First-principles data

Formula; Space group; Functional; Bulk modulus B [GPa]
Ga₄Rh₃Ru; P4/mmm; PBEsol; 215